60° asymmetrical ($\bar{3}$ 3 $\bar{4}$)//(0 3 $\bar{1}$) grain boundary of CuAl$_2$ (θ phase) | r2SCAN | excess volume divided by interface area, δV: 0.06 angstrom